LiTaO3 in R3c, LiNbO3-type structure, in tension along [10-11], other stresses relaxed by r2SCAN (remark: not checked against measurements; approximate; only a few wavevectors were tested) => engineering tensile strain at the first instability 9.9 %